We ran r²SCAN on a (2 1 0)-oriented surface of cesium gold silicide (Cs2AuSi) [I-42m, #121] (remark: perhaps lowered by a distortion) and found that its surface formation energy is 0.10 J m⁻².

When a (1 1 0)-oriented surface of tantalum tungsten nickel nitride (Ta3WNi2N) [P4mm, #99] (spin-paired calculation) is calculated with r²SCAN, the surface formation energy is 2.37 J m⁻².

When the (111) surface of half-Heusler LiInSn [F-43m] is calculated with r²SCAN, the surface formation energy is 0.57 J m⁻².

We ran r²SCAN on the (001) surface of LuCuThS4 [P4122] and found that its surface formation energy is 0.57 J m⁻².

When a (1 0 0)-oriented surface of TiTaVCo3Sn2Bi [Cm, #8] (spin-paired calculation) is calculated with r²SCAN (remark: may be polar), the surface formation energy is 1.77 J m⁻².

We ran r²SCAN on a (1 1 0)-oriented surface of Lu2GeO5 [C2/c, #15] and found that its surface formation energy is 1.11 J m⁻².

When a (1 -2 0)-oriented surface of Ca17AuMo5ReO36 [P1, #1] is calculated with r²SCAN (remark: may be polar), the surface formation energy is 0.88 J m⁻².

When the (10-14) surface of pure-silica chabazite (SiO2) [R-3m] is calculated with r2SCAN+rVV10 (remark: may be polar), the surface formation energy is 1.18 J m⁻². As measured, SiO2 (phase not stated) has a mean surface energy of 0.287 J/m².

When the (100) surface of Er4Mg3Si2 [Cmmm] is calculated with r²SCAN, the surface formation energy is 1.14 J m⁻².

When the (112) surface of CuAu-ordered Ga2SbAs [P-4m2] is calculated with r2SCAN+rVV10, the surface formation energy is 0.71 J m⁻².

We ran r²SCAN on a (1 0 3)-oriented surface of K2Li2CuGaSe4 [Ibam, #72] and found that its surface formation energy is 0.39 J m⁻².

When a (11-22)-oriented surface of aluminum tungsten nitride (AlW3N6) [P63/mcm, #193] is calculated with r²SCAN, the surface formation energy is 1.09 J m⁻².

We ran r²SCAN on the (112) surface of AgHF2 [I4/mcm] and found that its surface formation energy is 0.31 J m⁻².

When the (112) surface of YMoN2 [Pnma] is calculated with r²SCAN, the surface formation energy is 1.86 J m⁻².

We ran r²SCAN on a (2 1 1)-oriented surface of intermetallic TaAu12 [Im-3, #204] and found that its surface formation energy is 1.01 J m⁻².

We ran r²SCAN on the (001) surface of MgAl2O4 [P4122] and found that its surface formation energy is 1.80 J m⁻². In the lab, MgAl2O4 (spinel, Fd-3m) shows a mean surface energy of 1.8 J/m² (surface enthalpy, average over faces, derived indirectly, oxide melt solution calorimetry).